With r²SCAN, we obtain for a Zn atom (bonded to 4 O; 2.89 Å from the defect) at interstitial H (charge -1; as H on metal; nearest metals In at 2.0 Å, In at 2.0 Å, Zn at 2.4 Å, Zn at 2.9 Å and In at 3.1 Å) in a-InGaZnO4 (low density, 5.53 g/cc) (remark: such values missed their lab check; a learned potential made the glass; usually not the lowest form at this charge) a ⁶⁷Zn quadrupole coupling C_Q (eQV_zz/h) of -13.5 MHz and a quadrupole asymmetry parameter η of 0.84.